DFT results

crystal  space group  experiment  theory  remark  result
C14H15BrClN3O3  P-1  -  r²SCAN+rVV10 shifted to the HSE06 gap  -  index of refraction at 43° to the a-axis for a wavelength of 589 nm 1.37; refractive index (589 nm, 36° from c) 1.66; index of refraction at 40° to the b-axis for a wavelength of 589 nm 2.03
LaY2ZrN4  P2/m  -  r2SCAN  metallic, and in good metals electrons carry most of the heat  ratio of bulk modulus to shear modulus 1.50; longitudinal sound velocity vL 7.17 km/s; transverse elastic wave velocity vt 4.26 km/s; mean sound speed 4.72 km/s; Debye temp. 572 K; minimal lattice thermal conductivity (k_min) 1.4 W/m-K
La3Ru2Ge4  C2/m  -  r2SCAN  -  ρλ along the worst axis 49.0 ×10⁻¹⁶ Ω m²
C23H30O9  P1  -  r²SCAN+rVV10  -  electron effective mass for density of states calculations 15 mₑ; electron effective density of states (Nc) at 300 K 1.5e+21 cm⁻³; spacing of the two lowest CBs 0.63 eV; hole effective mass 27 mₑ; hole density-of-states effective mass 13 mₑ; valence-band effective DOS at 300 K 1.2e+21 cm⁻³
MnVSbO6  Pbcn  -  r²SCAN+U  -  C11 226 GPa; C12 96.9 GPa; C13 119 GPa; C22 207 GPa; C23 106 GPa; C33 312 GPa
Rh2AuIn  Fm-3m  -  r2SCAN  -  E_form -0.17 eV per atom
IrAu8  I4/mmm  -  r2SCAN  -  average volume per atom 17.1 A^3/atom
KOH  P21/c  KOH (α, P21/m): density 2.12 g/cm³ (298 K)  r2SCAN  -  shear modulus G 10.7 GPa; Young modulus 28.5 GPa; negative ratio of transverse to axial strain 0.34; density 2.29 g/cm³; modulus of hydrostatic compression 28.9 GPa; universal anisotropy index A^U 10
SrGeTeO6  P-31c  -  r²SCAN with spin–orbit coupling  -  spin splitting ΔEVB 0.00 meV; α (VB spin splitting) 0.00 eV Å; spin splitting of the conduction band 0.00 meV; SOC-induced spin-splitting parameter α (conduction band) 0.00 eV Å
Rb2Pu2TiS6  C2/m  -  r²SCAN+rVV10  -  energy above the convex hull 59 meV per atom; E_coh 4.75 eV per atom; density 4.87 g/cm³; formation energy E_f calculated with spin–orbit coupling (SOC) -1.794 eV per atom
Sr6InGe2  Immm  -  r2SCAN  -  mean Bader basin volume V_Bader of Sr 26.2 Å3; mean Bader basin volume V_Bader of In 69.0 Å3; mean Bader basin volume V_Bader of Ge 45.6 Å3
Hf6RhGa2  P-62m  -  r2SCAN  -  theoretical energy gap 0.00 eV
CuAmBr6  C2/m  -  r²SCAN+U+rVV10  -  saturation magnetisation μ_0M_s 0.19 T; Fermi-level spin polarization 100 %
Ir4Si5  P-4c2  -  r2SCAN  -  average Ir Bader charge -1.53 e; average Si Bader charge 1.22 e
NaBaTaSe4  P2_1/m  -  r²SCAN+rVV10  -  average Na Bader charge 0.88 e; average Ba Bader charge 1.49 e; average Ta Bader charge 1.81 e; average Se Bader charge -1.05 e
BaBiAs  P2_1/m  -  r²SCAN+rVV10  -  theoretical energy gap 0.00 eV
LaPtGa2Al  Imm2  -  r2SCAN  -  lightness (L*) 80; a* coordinate in CIELAB color space 1; b* 7; chroma C* 7
FeOCl-type ZrNCl  -  -  r²SCAN+rVV10  -  zirconium 4d occupation number per atom 2.0; centroid of the occupied Zr 4d PDOS (E_VBM = 0) -3.37 eV; nitrogen 2p occupation number per atom 4.1; centroid of the occupied N 2p PDOS (E_VBM = 0) -2.61 eV; chlorine 3p occupation number per atom 5.4; centroid of the occupied Cl 3p PDOS (E_VBM = 0) -3.01 eV
Cd4MnTe5  I-4  -  r²SCAN+rVV10  -  spacing between the uppermost valence band and the next one of like spin 0.00 eV
Ac4CuO7  C2/m  -  r²SCAN shifted to the HSE06 gap  -  theoretical blueshift of the absorption onset from the bandgap 0.11 eV; photon energy at which the direct absorption coefficient reaches 10 μm⁻¹ 3.15 eV; direct absorption coefficient at 589 nm 0.00 per μm; theoretical maximum power conversion efficiency of a 0.5 μm thick solar cell from direct absorption 3.0 %
PtRhTe6  R-3  -  r²SCAN+rVV10  -  average Pt Bader charge -0.49 e; average Rh Bader charge -0.24 e; average Te Bader charge 0.12 e
Ni3As2Se2  C2/m  -  r2SCAN  -  lightness (L*) 81; a* coordinate in CIELAB color space 0.00; b* 6; chroma C* 6
NiCu  P4/nmm  -  r2SCAN  -  saturation magnetisation μ_0M_s 0.33 T; Fermi-level spin polarization -54 %
Mn6AlGe  P4/mmm  -  r2SCAN  -  first-neighbor distance r(Mn–Al) 2.65 Å; first-neighbor distance r(Mn–Ge) 2.65 Å; shortest Mn–Mn distance 2.65 Å
La8Rh3Ir2  C2/m  -  r2SCAN  -  theoretical energy gap 0.00 eV
BaSrSi  Pnma  -  r2SCAN  -  ∂Eg/∂p -56.3 meV/GPa; theoretical bandgap volume deformation potential αV 1.63 eV; theoretical direct-gap volume deformation potential aV 1.63 eV; modulus of hydrostatic compression 29.0 GPa
LaZnSn  P6_3/mmc  -  r2SCAN  -  average volume per atom 26.4 A^3/atom
Hf10Ge7  P-31m  -  r2SCAN  -  first-neighbor distance r(Hf–Ge) 2.59 Å; shortest Hf–Hf distance 2.82 Å
LuCmTe3  Cmcm  -  HSE06  -  theoretical energy gap 0.54 eV
RbIn2UBr6  R3  -  r²SCAN+U  -  average volume per atom 41.2 A^3/atom
CaLaNi2Ge4  Amm2  -  r2SCAN  -  unscreened Drude ħω_p 4.43 eV; lowest of the three principal unscreened plasma energies 3.21 eV; ħω of the lowest plasmon 15.15 eV; solar absorptance at zero transmittance 46 %; T_lum (film thickness 10 nm) 33 %; spectral extent of optical hyperbolicity 0.00 eV
AgMnP2Se6  C2  -  r²SCAN+rVV10  -  average Ag Bader charge 0.39 e; average Mn Bader charge 1.17 e; average P Bader charge 0.41 e; average Se Bader charge -0.40 e